Calculated properties

Formula; Case; Functional; Remark; Core-level Sr 3d5/2 binding-energy shift (relative to Sr bonded to 10 C in gaseous SrCp2) [eV]; Initial-state part of the Sr 3d5/2 shift (relative to Sr bonded to 10 C in gaseous SrCp2) [eV]; Final-state (screening) part of the Sr 3d5/2 shift (relative to Sr bonded to 10 C in gaseous SrCp2) [eV]
gaseous bis(pentamethylcyclopentadienyl)strontium (Sr(C5Me5)2); Sr atom (bonded to 10 C), isolated molecule; r2SCAN ΔSCF on r2SCAN+rVV10 geometries; its lab check passed, but lacked some of these elements; -0.93; -0.49; -0.44